Simulation summary

Task: estimate the DFT (r2SCAN) result for Mo3WC4 (P-6m2, No. 187).
Answer: formation energy -0.16 eV per atom

Q: What does r2SCAN+rVV10 give for PtLi2N2 (P-3m1, No. 164)?
A: The net magnetic moment is 0.00 μB per atom.

Task: estimate the r2SCAN+rVV10 with independent particles and r2SCAN+rVV10's gap result for Rb2P3 (Fmmm, No. 69).
Answer: electronic permittivity by independent particles 6.52 and spread of the onset of absorption between polarisations 0.29 eV

Task: estimate the r2SCAN+rVV10 result for AlSCl (Pmn21, No. 31).
Answer: volume 23.5 Å³ per atom

Q: What does DFT (r2SCAN) give for Pt2MgBa (I4/mcm, No. 140)?
A: The net magnetic moment is 0.00 μB per atom.

Task: estimate the r2SCAN, at 0 K, by one route result for K2CdCl2F2 (I4/mmm).
Answer: spontaneous polarisation 0.0 μC/cm²

Task: estimate the r2SCAN, of the electrons alone, at long wavelengths result for KLi2BAs2 (I4/mmm).
Answer: birefringence 0.955 and refractive index 2.379

Task: estimate the r2SCAN+rVV10 with independent particles and HSE06's gap, where absorption reaches 1 per μm result for RbNaSe2 (P63/mmc).
Answer: photon energy at which absorption reaches 1 per μm 1.54 eV